Calculated properties

| compound | symmetry | observed | method | result |
|---|---|---|---|---|
| trigonal F6 Mn2 Pb1 | P-31m, No. 162 | - | r²SCAN | theoretical density 5.15 g/cm³; energy relative to competing phases 26 meV per atom; cohesive energy per atom 4.37 eV per atom |
| tetragonal spinel CuCr₂O₄ | - | density = 5.4 g/cm³ (tetragonal, 298 K) | HSE | theoretical density 5.38 g/cm³ |
| beta-NaAlO₂ | - | density = 2.693 g/cm³ (β) | r²SCAN | theoretical density 2.77 g/cm³; energy relative to competing phases -107 meV per atom; cohesive energy per atom 5.40 eV per atom |
| orthorhombic Nb2 O7 Sr2 | Cmcm, No. 63 | Nb2 O7 Sr2 (Cmc21): density = 5.1 g/cm³ (X-ray density) | r²SCAN | theoretical density 5.10 g/cm³; energy relative to competing phases 5 meV per atom; cohesive energy per atom 6.48 eV per atom |
| epsilon-FeSi | P2₁3, No. 198 | density = 6.21 g/cm³ (cubic) | r²SCAN | theoretical density 6.36 g/cm³; energy relative to competing phases -18 meV per atom; cohesive energy per atom 4.94 eV per atom; Fermi-level density of states 0.33 per eV per atom |
| hexagonal Li3 Sb4 V2 | P6₃/mmc, No. 194 | - | r²SCAN | theoretical density 5.57 g/cm³; energy relative to competing phases 110 meV per atom; cohesive energy per atom 3.04 eV per atom; Fermi-level density of states 0.29 per eV per atom |
| Cu2Al2SeS3 | C2 | - | r²SCAN | theoretical density 3.87 g/cm³; energy relative to competing phases 5 meV per atom; cohesive energy per atom 4.21 eV per atom |
| IrCu3 | R-3m | - | r²SCAN | theoretical density 12.78 g/cm³; energy relative to competing phases 56 meV per atom; cohesive energy per atom 4.63 eV per atom; Fermi-level density of states 0.50 per eV per atom |
| monoclinic C3 Nb1 Ti5 | C2/m, No. 12 | - | r²SCAN | theoretical density 5.11 g/cm³; energy relative to competing phases 82 meV per atom; cohesive energy per atom 6.53 eV per atom; Fermi-level density of states 0.53 per eV per atom |
| orthorhombic Fe3 Ga4 Sc2 | Fmmm, No. 69 | - | r²SCAN | theoretical density 6.43 g/cm³; energy relative to competing phases 61 meV per atom; cohesive energy per atom 4.08 eV per atom; Fermi-level density of states 0.53 per eV per atom |
| defect zinc-blende Si₃P₄ | - | - | r²SCAN | theoretical density 2.63 g/cm³; energy relative to competing phases 31 meV per atom; cohesive energy per atom 4.08 eV per atom |
| hexagonal C1 Si1 V2 | P6₃/mmc, No. 194 | - | r²SCAN | theoretical density 5.27 g/cm³; energy relative to competing phases 41 meV per atom; cohesive energy per atom 5.99 eV per atom; Fermi-level density of states 0.48 per eV per atom |
| Na2Mg3F8 | C2/m | - | r²SCAN | theoretical density 2.79 g/cm³; energy relative to competing phases 40 meV per atom; cohesive energy per atom 4.65 eV per atom |
| cubic ordered Ge₀.₁₂₅Si₀.₈₇₅ | P-43m, No. 215 | - | r2SCAN+rVV10 | theoretical density 2.75 g/cm³; energy relative to competing phases 4 meV per atom; cohesive energy per atom 4.72 eV per atom |
| orthorhombic Ce1 Cr1 N2 | Pnma, No. 62 | - | GGA-PBEsol | theoretical density 7.92 g/cm³; energy relative to competing phases 27 meV per atom; Fermi-level density of states 0.24 per eV per atom |
| tetragonal Co1 Fe8 | I4/mmm, No. 139 | - | r²SCAN | theoretical density 8.05 g/cm³; energy relative to competing phases 1 meV per atom; cohesive energy per atom 4.73 eV per atom; Fermi-level density of states 0.70 per eV per atom |